Calculated properties

| Compound | System | Method | Remark | Energy of passivation with Cl2 molecules as the source or sink of atoms (EF midway between the Si VBM and CBM, negative if exothermic) [eV] | Energy of the passivation reaction consuming HCl and liberating 1/2 H2, for a Fermi level in the middle of the Si gap (negative values exothermic) [eV] |
|---|---|---|---|---|---|
| Si dangling bond (backed by two O and one Si) with added Cl near the interface of SiO2 on Si(001) (model 2) | 0.9 Å into the amorphous SiO2 from interface 1 | hybrid DFT (HSE06) | one site in one model; the defect moves or rebonds away from this site; the site was built around H, so may be tight; a lower structure may be missing; not checked against measurements | -1.79 | -0.81 |